DFT results

compound & case & functional & shortest bond from adsorbate F to surface Pt [Å] & largest change in Mo-F bond length on adsorption [Å] \\
\hline
MoF$_{6}$ on an otherwise clean Pt(111) surface & molecularly adsorbed at 0.94 per nm² & r2SCAN+rVV10 & 2.61 & 0.039 \\